DFT results

SmTaO4 in P2/c; DFT (r2SCAN) (remark: without LO-TO splitting); top optical phonon 810 cm-1
hexagonal Cs3Nb2Br9 in #194; r2SCAN+rVV10; vibrational free energy (50 K) 18 meV/atom; vibrational free energy (100 K) 10 meV/atom; vibrational free energy (200 K) -22 meV/atom; vibrational free energy (298 K) -64 meV/atom; vibrational free energy (600 K) -240 meV/atom; vibrational free energy (1000 K) -533 meV/atom
hexagonal HfMoP in #189; DFT (r2SCAN); highest phonon frequency 451 cm-1; mean phonon frequency 226 cm-1; Debye temperature of the mean phonon frequency 434 K; widest phonon gap 25 cm-1; zero point energy 42.1 meV/atom; isochoric specific heat at 298 K 0.219 J/(g K)
triclinic CuMoF6 in #2; PBEsol+U; strongest infrared line 522 cm-1; strongest infrared line's intensity 786 km/mol; total infrared intensity 2770 km/mol; highest polar longitudinal frequency 665 cm-1
orthorhombic Ca3MgO4 in #65; DFT (r2SCAN); rms displacement at 298 K (O, a) 0.077 Å; rms displacement at 298 K (O, b) 0.079 Å; rms displacement at 298 K (O, c) 0.079 Å
BaAu2SnSe4 in I222, at 300 K; r2SCAN+rVV10; median speed (heat carriers along the best direction) 0.93 km/s; median lifetime (heat carriers along the best direction) 10 ps
monoclinic KN2SO2F5 in #11; hybrid DFT (HSE06); electronic permittivity 2.18; refractive index 1.48; birefringence 0.155; reflectance below the gap 0.037; electronic polarisability 9.37 Å³ per formula unit
orthorhombic LiAlSe2 (lithium aluminum selenide) in #33, p-type transport; r2SCAN+SOC; Seebeck coefficient at 900 K (doping 1e+18 per cm³) 727 μV/K; Seebeck coefficient at 900 K (doping 1e+19 per cm³) 529 μV/K; Seebeck coefficient at 900 K (doping 1e+20 per cm³) 334 μV/K; Seebeck coefficient at 900 K (doping 1e+21 per cm³) 154 μV/K